Simulation summary

1. mercury zinc telluride (HgZnTe2) (No. 26): r²SCAN+rVV10 average volume per atom 31 A^3/atom
2. lithium promethium sulfide (LiPmS2) (No. 166): r²SCAN average volume per atom 22 A^3/atom